First-principles data

| Crystal | Symmetry | Functional | Result |
|---|---|---|---|
| MnFeCo2 | #44 | r²SCAN | mean atoms-in-molecules (AIM) basin volume for Mn 11.1 Å3; mean atoms-in-molecules (AIM) basin volume for Fe 11.6 Å3; mean atoms-in-molecules (AIM) basin volume for Co 12.2 Å3 |
| Mg3RhIn3 | #194 | r²SCAN | mean atoms-in-molecules (AIM) basin volume for Mg 6.8 Å3; mean atoms-in-molecules (AIM) basin volume for Rh 37.5 Å3; mean atoms-in-molecules (AIM) basin volume for In 29.0 Å3 |
| NaTl3In4I8 | #166 | r2SCAN+rVV10 | mean atoms-in-molecules (AIM) basin volume for Na 11.1 Å3; mean atoms-in-molecules (AIM) basin volume for Tl 33.2 Å3; mean atoms-in-molecules (AIM) basin volume for In 32.4 Å3; mean atoms-in-molecules (AIM) basin volume for I 51.0 Å3 |
| SrAlCr2O8 | Cm | r2SCAN+U | mean atoms-in-molecules (AIM) basin volume for Sr 17.0 Å3; mean atoms-in-molecules (AIM) basin volume for Al 3.1 Å3; mean atoms-in-molecules (AIM) basin volume for Cr 7.4 Å3; mean atoms-in-molecules (AIM) basin volume for O 15.8 Å3 |
| Hf4NiAs | #97 | r²SCAN | mean atoms-in-molecules (AIM) basin volume for Hf 17.9 Å3; mean atoms-in-molecules (AIM) basin volume for Ni 17.6 Å3; mean atoms-in-molecules (AIM) basin volume for As 21.1 Å3 |
| SrRh6SiSb3 | #187 | r²SCAN | mean atoms-in-molecules (AIM) basin volume for Sr 16.8 Å3; mean atoms-in-molecules (AIM) basin volume for Rh 17.5 Å3; mean atoms-in-molecules (AIM) basin volume for Si 10.3 Å3; mean atoms-in-molecules (AIM) basin volume for Sb 19.7 Å3 |
| Fe8N | #139 | r²SCAN | mean atoms-in-molecules (AIM) basin volume for Fe 11.6 Å3; mean atoms-in-molecules (AIM) basin volume for N 8.3 Å3 |
| TaNb2W | P4/mmm | r²SCAN | mean atoms-in-molecules (AIM) basin volume for Ta 17.6 Å3; mean atoms-in-molecules (AIM) basin volume for Nb 15.7 Å3; mean atoms-in-molecules (AIM) basin volume for W 20.6 Å3 |